{"formula": "ZrPdAg", "sg": "P4/nmm", "case": "Hf substituting for Zr, 1 in 8", "xc": "r2SCAN", "lattice constant a [Å]": 3.399, "lattice constant c [Å]": 9.446, "mean distance from the doped site to its 14 nearest neighbours [Å]": 3.111, "change in volume per atom [%]": -0.265}
{"formula": "MoCrPt14", "sg": "P4/mmm", "xc": "r2SCAN", "lattice constant a [Å]": 5.530, "lattice constant c [Å]": 7.927}
{"formula": "VNbNa2S4", "sg": "P-6m2, no. 187", "xc": "r2SCAN", "lattice constant a [Å]": 3.362, "lattice constant c [Å]": 14.03}
{"formula": "double perovskite ScCa2SbO6", "case": "Bi_Sb, 1 in every 4 substituted", "xc": "r2SCAN", "lattice constant a [Å]": 5.510, "lattice constant b [Å]": 5.675, "lattice constant c [Å]": 9.627, "mean distance from the doped site to its 6 nearest neighbours [Å]": 2.080, "change in volume per atom [%]": 1.411}